First-principles data

Q: What does PBEsol give for the (001) surface plane of orthorhombic Rh2Sn (Pnma) (12.0 Å thick film)?
A: The work function Φ is 4.61 eV.

Q: What does r²SCAN give for triclinic B24C5As (P1) (small pair separation) (remark: doubtful: the reference from which the result counts may be unsound)?
A: The binding energy E_b of the defect pair (negative for attraction) is 0.478 eV.

Task: estimate the PBEsol result for neutral H in an interstitial position in monoclinic ordered Cd0.375Hg0.625Te (Cm) (32-atom host supercell, chemical potentials taken from the elemental phases).
Answer: formation energy E_f 1.21 eV

Q: What does HISS give for a P-on-Se substitution (site 2 of 2) in a sheet of ordered MoS0.5SeTe0.5 (1/12 substitution) (remark: doubtful)?
A: The computed widest DOS gap near the Fermi level E_F is 0.911 eV.